Simulation summary

trigonal CdZn2S3 [P3m1, trigonal], (0001) in-plane biaxial strain of -2.4% by Stillinger-Weber (force field) → energy relative to the unstrained cell 10.34 meV/atom, mean in-plane stress, positive in tension -3.065 GPa
trigonal CoPd [P3m1, trigonal], uniaxially strained by -1.2% along [0001] by PET-OMat-S (machine-learned potential) → energy relative to the unstrained cell 1.457 meV/atom, uniaxial stress, positive in tension -2.913 GPa
rhombohedral In3GaSbP3 [R3m, rhombohedral], (0001) in-plane biaxial strain of -1% by DFT-LDA → energy relative to the unstrained cell 2.169 meV/atom, mean in-plane stress, positive in tension -1.335 GPa
CuPt-type InAlP2, (0001) in-plane biaxial strain of -3% by GFN1-xTB (tight binding) → energy relative to the unstrained cell 18.59 meV/atom, mean in-plane stress, positive in tension -4.358 GPa